We ran r2SCAN+rVV10 on an Ir-for-Co substitution (Ir_Co) in Nb3Co in Pm-3n (1 in 8) and found that its energy of substitution is -1.8 eV.
We ran HISS on a Pb-for-Ga substitution (Pb_Ga) in Y2Rh3GaGe4 in P-4m2 (1 in 4) and found that its DOS within ~0.4 eV of EF is 0.319 states/eV per atom.
We ran DFT-PBEsol on a N-for-S substitution (N_S) (site 2 of 8) in BeCdZn2S4 in Cm (6.25% N) and found that its computed widest band gap in the vicinity of the Fermi level is 1.807 eV and its computed E_LUMO − E_HOMO is 0.000 eV.
We ran optPBE-vdW on a ScAgGe(11-20) slab in P-6m2 (6.5 Å film) and found that its work function φ is 4.4 eV.
We ran SevenNet-0 (machine-learned potential) on ordered MgMo0.25W0.75N2 in Imm2 and found that its formation enthalpy is -0.8 eV/atom.
When P substituting for O (2-fold site) in α-V2O5 in Pmmn (1 in 20) is calculated with DFT-PBEsol, the net spin magnetic moment per cell is 3 μB and the largest on-site spin moment is 0.597 μB.
We ran BLYP on an ordered Cd0.5Zn0.5GeO3(001) slab in C2/c (10.6 Å film) and found that its VBM depth below vacuum is 6.5 eV.
We ran DFT-PBEsol on a HfPt2Cu(001) slab in Pmmn (9.6 Å film) and found that its work function φ is 5.0 eV.
When an InGaTe(11-20) slab in P3m1 (6.2 Å film) is calculated with DFT-r2SCAN, the mean nearest-neighbour distance is 2.843 Å, the film thickness measured between the outermost atomic centers is 4.314 Å and the shortest interatomic contact is 2.746 Å.
When FrLuSe2 in R-3m is calculated with DFT-PBEsol, the frequency of the lowest Γ-point optical mode (negative values denote imaginary frequencies) is 44.86 cm⁻¹.
We ran DFT-r2SCAN on a NbIr(001) slab in P2_1/m (19.5 Å film) and found that its work function φ is 4.0 eV.
When 1T-TiS2 is calculated with vdW-DF-cx, the computed E_LUMO − E_HOMO is 0.000 eV.